DFT results

* CdZn11 (space group #25), neutral O interstitial defect, Zn-rich environment, 24 atoms per supercell: MACE-MPA-0 (machine-learned potential) formation enthalpy -2.11 eV
* MgCd4Se3Te2 (space group Cm), neutral Se vacancy (next to 4 Cd), 30-atom cell, from the pure elements: SevenNet-0+D3(BJ) (machine-learned potential) formation enthalpy 2.53 eV
* In2MnO4 (space group #227), neutral In-on-Mn antisite defect, 28-atom supercell, referenced to the pure elements: DFT (PBEsol) (remark: doubtful) formation enthalpy 0.19 eV
* In4P3Sb (space group I-42m), neutral H interstitial, 32-atom cell, from the pure elements: PBE+D3(BJ) (remark: doubtful: it includes the strain energy of another functional's geometry) formation enthalpy 1.51 eV
* Al2As2GaSb (space group #156), neutral Al-on-Sb antisite defect, 24-atom supercell, referenced to the pure elements: r²SCAN+D3(BJ) (remark: doubtful: it includes the strain energy of another functional's geometry) formation enthalpy 2.32 eV
* Cd2STe (space group P3m1), neutral Cd vacancy (next to 3 S and 1 Te), 36-atom cell, from the pure elements: PBE+D4 (remark: doubtful: it includes the strain energy of another functional's geometry) formation enthalpy 2.05 eV
* Au (gold), neutral lattice vacancy, 27-atom supercell, referenced to the pure elements: revPBE+D3(BJ) (remark: doubtful: it includes the strain energy of another functional's geometry) formation enthalpy 0.93 eV; vs measured: Au (fcc, Fm-3m): vacancy formation energy = 0.94 eV (dilatometry and X-ray lattice expansion)
* Zn5S3Se2 (space group Cm), neutral S-on-Se antisite (site 1 of 2), 30-atom cell, from the pure elements: DFT (PBE) formation enthalpy -0.24 eV
* HfMoS3Te (space group #156), neutral S monovacancy (site 3 of 3), 24-atom supercell, referenced to the pure elements: DFT (PBE) (remark: doubtful: it includes the strain energy of another functional's geometry) formation enthalpy 3.29 eV
* face-centered cubic ruthenium metal, neutral N interstitial defect, 27-atom supercell, referenced to the pure elements: MACE-MPA-0 (machine-learned potential) formation enthalpy 0.85 eV
* MoN (space group P63/mmc), neutral N vacancy, 32-atom cell, Mo-rich: DFT (PBEsol) formation enthalpy 0.43 eV
* hcp magnesium metal (space group #194), neutral interstitial Mg, 36-atom supercell, referenced to the pure elements: r2SCAN meta-GGA (remark: doubtful: it includes the strain energy of another functional's geometry) formation enthalpy 2.58 eV
* ordered Nb0.5Ta0.5Mo (space group #139), neutral Mo-on-Ta antisite defect, (001) biaxial strain ε = -3%, 32-atom cell, relative to the pure elements: RPBE (remark: doubtful: it includes the strain energy of another functional's geometry) formation enthalpy -0.09 eV
* ordered Sn0.5Si0.5O2 (space group #113), neutral Sn-on-Si antisite defect, 24-atom supercell, referenced to the pure elements: r2SCAN meta-GGA (remark: doubtful) formation enthalpy 3.55 eV
* AgLaSb2 (space group #129), neutral Sb monovacancy (4-fold site), 32-atom supercell, referenced to the pure elements: DFT (PBEsol) formation enthalpy 2.08 eV
* alpha-quartz germanium oxide, neutral O monovacancy, O-rich environment, 27 atoms per supercell: r²SCAN+D3(BJ)-ATM formation enthalpy 3.41 eV
* Al5W (space group #182), neutral W monovacancy, Al-rich environment, 36 atoms per supercell: DFT-LDA (remark: doubtful: it includes the strain energy of another functional's geometry) formation enthalpy 1.72 eV
* HfMoSe3Te (space group #156), neutral O interstitial defect, 24-atom supercell, referenced to the pure elements: DFT (PBE) (remark: doubtful: it includes the strain energy of another functional's geometry) formation enthalpy -3.08 eV
* Mo2S5Se3W2 (space group #6), neutral Se-on-Mo antisite defect (next to 5 S and 1 Se), 24-atom supercell, referenced to the pure elements: rev-vdW-DF2 (remark: doubtful: it includes the strain energy of another functional's geometry) formation enthalpy 6.13 eV
* Sr2GaSbO6 (space group I4/m), neutral Sb vacancy, 40-atom cell, from the pure elements: MACE-MPA-0 (machine-learned potential) formation enthalpy 10.51 eV
* CuKNb2O6 (space group #155), neutral Cu monovacancy, 40-atom supercell, referenced to the pure elements: DFT (PBE) formation enthalpy -0.77 eV
* Nb5CN4 (space group I4/m), neutral N vacancy, 30-atom cell, from the pure elements: DFT (PBEsol) formation enthalpy 1.66 eV
* InGa2Al3N6 (space group P3m1), neutral Al interstitial, 48-atom cell, from the pure elements: r²SCAN+D4 (remark: doubtful: it includes the strain energy of another functional's geometry) formation enthalpy 5.22 eV
* AlAs3Ga2 (space group #1), neutral Al monovacancy (site 1 of 2), 24-atom supercell, referenced to the pure elements: MACE-MPA-0 (machine-learned potential) formation enthalpy 2.96 eV